Computed values

| crystal | space group | method | result |
|---|---|---|---|
| Mg2CoI6 | P-31m | r2SCAN+U+rVV10 shifted to the HSE06 gap | long-wavelength index of refraction 2.11; high-frequency relative permittivity 4.45; refractive index at 589 nm 2.19; long-wavelength birefringence 0.043; optical birefringence at 589 nm 0.048; Abbe number 17 |
| NaTl3Np2Te6 | C2/m | r2SCAN+rVV10 shifted to the HSE06 gap | long-wavelength index of refraction 3.17; high-frequency relative permittivity 10.0; refractive index at 589 nm 3.10; long-wavelength birefringence 0.136; optical birefringence at 589 nm 0.152; threshold energy for direct absorption of 1 per micrometer 1.33 eV |
| Li6CdI8 | Fm-3m | r2SCAN+rVV10 shifted to the HSE06 gap | long-wavelength index of refraction 2.05; high-frequency relative permittivity 4.22; refractive index at 589 nm 2.12; Abbe number 22; threshold energy for direct absorption of 1 per micrometer 3.40 eV; calculated onset–gap separation (E_onset − E_gap) 0.15 eV |
| SrCd2Sb2 | P-3m1 | r2SCAN+rVV10 shifted to the HSE06 gap | long-wavelength index of refraction 3.52; high-frequency relative permittivity 12.4; refractive index at 589 nm 4.22; long-wavelength birefringence 0.193; optical birefringence at 589 nm 0.004; threshold energy for direct absorption of 1 per micrometer 0.85 eV |